DFT results

According to r²SCAN, polar orthorhombic HfO2 doped with 25% Zr (cation-site basis), dopant-ordered by filling adjacent cation planes perpendicular to the Pca2_1 c axis in turn (unstressed Hf24Zr8O64 supercell, single-domain, long axis labelled 1, positive 3 along the polarization relative to the fluorite parent phase) (remark: not checked against measurements) has a piezo coefficient d33 of -1.7 pm/V, a piezo coefficient d31 of -3.6 pm/V, a piezo coefficient d32 of -2.0 pm/V, a piezo coefficient d15 of -3.2 pm/V, a piezo coefficient d24 of 7.0 pm/V and a d33,f (clamped film, along c) of -3.27 pm/V.

At the HSE level, the ferroelectric orthorhombic phase of ZrO2 with 12.5% Ce on cation sites, the dopants filling neighbouring cation layers perpendicular to [010] one after another (unstressed Zr28Ce4O64 supercell, single-domain, long axis labelled 1, positive 3 along the polarization relative to the fluorite parent phase) (remark: not checked against measurements) shows a piezo coefficient d33 of -2.3 pm/V, a piezo coefficient d31 of -4.0 pm/V, a piezo coefficient d32 of -2.0 pm/V, a piezo coefficient d15 of -3.8 pm/V, a piezo coefficient d24 of 8.3 pm/V and a d33,f (clamped film, along c) of -4.03 pm/V.

According to r²SCAN, wurtzite Al0.75Sc0.25N with Mg on 4.17% of the cation sites and O on 4.17% of the anion sites (stress-free, one quasi-random Al34Sc12Mg2N46O2 cell, single domain) (remark: the same calculation in r2SCAN+rVV10 missed its lab check) has a piezo coefficient d33 of 15.7 pm/V, a piezo coefficient d31 of -5.9 pm/V, a piezo coefficient d15 of -2.6 pm/V and a d33,f (clamped film, along c) of 9.49 pm/V.

According to r²SCAN+rVV10, Ga-doped wurtzite ZnO with Ga on 8.33% of cation sites and charge-compensating vacancies on 4.17% of cation sites (unstressed single-domain crystal, disorder represented by a single Zn42Ga4O48 quasirandom cell) (remark: this method missed its lab check) has a piezo coefficient d33 of 13.8 pm/V, a piezo coefficient d31 of -6.7 pm/V, a piezo coefficient d15 of -14.1 pm/V and a d33,f (clamped film, along c) of 6.83 pm/V.

According to r²SCAN, wurtzite Ga0.75Sc0.25N with oxygen substituted on 12.5% of anion sites and a compensating cation-vacancy concentration of 4.17% of cation sites (unstressed single-domain crystal, disorder represented by a single Ga34Sc12N42O6 quasirandom cell) (remark: the same calculation in r2SCAN+rVV10 missed its lab check) has a piezo coefficient d33 of 8.6 pm/V, a piezo coefficient d31 of -3.2 pm/V, a piezo coefficient d15 of -2.9 pm/V and a d33,f (clamped film, along c) of 5.83 pm/V.

According to r²SCAN, columnar-ordered B-substituted wurtzite AlN (B on 25% of cation sites, filled columns parallel to the c axis) (Al36B12N48 supercell, cell relaxed to zero stress, no domain walls) (remark: the same calculation in r2SCAN+rVV10 missed its lab check) has a piezo coefficient d33 of 4.0 pm/V, a piezo coefficient d31 of -1.6 pm/V, a piezo coefficient d15 of -0.7 pm/V and a d33,f (clamped film, along c) of 2.96 pm/V.

According to HSE, wurtzite Al0.67Sc0.33N alloyed with In at 4.17% of the cation sites (unstressed single-domain crystal, disorder represented by a single Al30Sc16In2N48 quasirandom cell) (remark: the same calculation in r2SCAN+rVV10 missed its lab check) has a piezo coefficient d33 of 22.2 pm/V, a piezo coefficient d31 of -8.0 pm/V, a piezo coefficient d15 of -2.4 pm/V and a d33,f (clamped film, along c) of 11.95 pm/V.

At the GGA-PBEsol level, wurtzite AlN co-doped with Zn (4.17% of cation sites) and Ge (4.17% of cation sites) (unstressed single-domain crystal, disorder represented by a single Al44Zn2Ge2N48 quasirandom cell) (remark: the same calculation in r2SCAN+rVV10 missed its lab check) shows a piezo coefficient d33 of 5.7 pm/V, a piezo coefficient d31 of -2.4 pm/V, a piezo coefficient d15 of -3.2 pm/V and a d33,f (clamped film, along c) of 4.24 pm/V.

At the r²SCAN+rVV10 level, wurtzite Al0.67Sc0.33N co-doped with Mg (2.08% of cation sites) and Hf (2.08% of cation sites) (unstressed single-domain crystal, disorder represented by a single Al30Sc16HfMgN48 quasirandom cell) (remark: this method missed its lab check) shows a piezo coefficient d33 of 25.4 pm/V, a piezo coefficient d31 of -9.1 pm/V, a piezo coefficient d15 of -2.3 pm/V and a d33,f (clamped film, along c) of 13.16 pm/V.

At the r²SCAN+rVV10 level, wurtzite Ga0.75Sc0.25N alloyed with La at 8.33% of the cation sites (unstressed single-domain crystal, disorder represented by a single Ga32Sc12La4N48 quasirandom cell) (remark: this method missed its lab check) shows a piezo coefficient d33 of 13.6 pm/V, a piezo coefficient d31 of -5.3 pm/V, a piezo coefficient d15 of -6.0 pm/V and a d33,f (clamped film, along c) of 8.33 pm/V.

At the HSE level, wurtzite GaN co-doped with Li (2.08% of cation sites) and Zr (4.17% of cation sites) (unstressed single-domain crystal, disorder represented by a single Ga45Zr2LiN48 quasirandom cell) (remark: the same calculation in r2SCAN+rVV10 missed its lab check) shows a piezo coefficient d33 of 3.5 pm/V, a piezo coefficient d31 of -1.7 pm/V, a piezo coefficient d15 of -3.1 pm/V and a d33,f (clamped film, along c) of 2.60 pm/V.

According to r²SCAN+rVV10, wurtzite-type Al0.75Sc0.25N substituted with beryllium on 18.8% of the cation sites and compensating nitrogen vacancies on 6.25% of the nitrogen sites (unstressed single-domain crystal, disorder represented by a single Al27Sc12Be9N45 quasirandom cell) (remark: this method missed its lab check) has a piezo coefficient d33 of 27.6 pm/V, a piezo coefficient d31 of -9.9 pm/V, a piezo coefficient d15 of -1.1 pm/V and a d33,f (clamped film, along c) of 14.27 pm/V.